DFT results

bare (110) face of tungsten, reaction Y(MeCp)3 → C18H20Y* + H* (by C-H scission; Y(MeCp)3 = tris(methylcyclopentadienyl)yttrium) at a full inhibitor layer of aniline (bound by aniline → C6H6N* + ½ H2; 2.7 per nm²), 1.48 nm² cell, gas at 10 Pa
functional: transition-state theory on r2SCAN+rVV10
remark: not checked against measurements; assumes that the H is carried off; the inhibitors move aside, over an unknown barrier; with estimated vibrations
log10 of the net turnover frequency in s⁻¹ at 150 °C, neglecting competing reactions: -2.1
log10 of the net turnover frequency in s⁻¹ at 250 °C, neglecting competing reactions: -2.3
log10 of the net turnover frequency in s⁻¹ at 350 °C, neglecting competing reactions: -2.3

bare (0001) face of ruthenium, reaction C8H17S* + H2O → OctSH + OH* at a full inhibitor layer of 1-octanethiol (bound by OctSH → C8H17S* + ½ H2; 5.7 per nm²), 1.57 nm² cell
functional: r2SCAN+rVV10
remark: this method missed its lab check on layers' densities and losses
ΔE‡ (from the adsorbed state): 1.96 eV
saddle-point energy relative to the isolated reactants: 1.64 eV
final-state energy with products adsorbed, relative to reactants at infinite separation: 1.61 eV
overall reaction energy, separated reactants to separated products: 2.78 eV
reaction energy between isolated reactants and isolated products, surface annealed: 2.42 eV
byproduct desorption energy, E$_{des}$: 1.17 eV